When I substituting for Se in Cd2SeTe (space group R3m) (1 in 7) is calculated with PET-OMat-S (machine-learned potential), the energy of substitution is 0.33 eV.

When Sb replacing Sn (Sb(Sn)) in orthorhombic Sn2Sr3O7 (space group #63) (on 1 of 4 sublattice sites) is calculated with MACE-MPA-0 (machine-learned potential), the energy of substitution is 0.66 eV.

We ran PET-MAD-S 1.6 (machine-learned potential) on Cl substituting for C in HfTaC2 (space group R-3m) (1 in 14) and found that its energy of substitution is 1.41 eV.

When P replacing C (P(C)) (next to 1 Si and 3 Ta) in trigonal TaSiC2 (space group #156) (on 1 of 16 sublattice sites) is calculated with DFT (PBEsol), the energy of substitution is 0.68 eV.

We ran MACE-MPA-0 (machine-learned potential) on As replacing S (As(S)) (site 2 of 3) in trigonal Cd6S5Se (space group #164) (on 1 of 15 sublattice sites) and found that its energy of substitution is 1.36 eV.

We ran r2SCAN meta-GGA on Bi replacing Zn (Bi(Zn)) in tetragonal SnZnLi2Se4 (space group #82) (on 1 of 4 sublattice sites) (remark: doubtful: it includes the strain energy of another functional's geometry) and found that its energy of substitution is 2.66 eV.

When S replacing O (S(O)) (site 2 of 5) in monoclinic ordered Cd0.4Zn0.6O (space group #8) (on 1 of 15 sublattice sites) is calculated with MACE-MPA-0+D3(BJ) (machine-learned potential), the energy of substitution is 1.47 eV.

When Mg replacing In (Mg(In)) (next to 1 P and 3 Sb) in rhombohedral ordered InP0.5Sb0.5 (space group #160) (on 1 of 14 sublattice sites) is calculated with DFT (PBEsol), the energy of substitution is -0.12 eV.

We ran DFT-LDA on Ga replacing Ge (Ga(Ge)) in rhombohedral GeSb2STe3 (space group #160) (on 1 of 4 sublattice sites) (remark: doubtful: it includes the strain energy of another functional's geometry) and found that its energy of substitution is -0.14 eV.

We ran r2SCAN meta-GGA on Cl on a lattice site (Cl(Se)) in trigonal elemental selenium (space group #152) (-2.25% (0001) epitaxial strain, dopant fraction 1/27) and found that its energy of substitution is 0.43 eV.

We ran r²SCAN+rVV10 on Ge substituting for In in InAlAsSb (space group P3m1) (1 in 9) (remark: doubtful: it includes the strain energy of another functional's geometry) and found that its energy of substitution is 1.36 eV.

We ran DFT (PBEsol) on Cl replacing Te (Cl(Te)) in trigonal Sn3Se2Te (space group #164) (on 1 of 4 sublattice sites) (remark: doubtful) and found that its energy of substitution is -0.11 eV.

We ran DFT (PBE) on Se replacing As (Se(As)) (next to 4 Ga) in trigonal AlGa2PAs2 (space group #156) (on 1 of 8 sublattice sites) (remark: doubtful) and found that its energy of substitution is 0.30 eV.

We ran DFT (PBE) on Ba substituting for Sr (10-fold site) in Sr4As2O (space group I4/mmm) (1 in 20) (remark: doubtful: it includes the strain energy of another functional's geometry) and found that its energy of substitution is -0.01 eV.

We ran PET-OMAD-S (machine-learned potential) on Ge replacing As (Ge(As)) in cubic ordered GaAs0.25P0.75 (space group #215) (on 1 of 4 sublattice sites) and found that its energy of substitution is 1.20 eV.

We ran DFT (PBEsol) on Al substituting for Ga (site 3 of 4) in Ga6As5Sb (space group R3) (1 in 12) and found that its energy of substitution is -0.24 eV.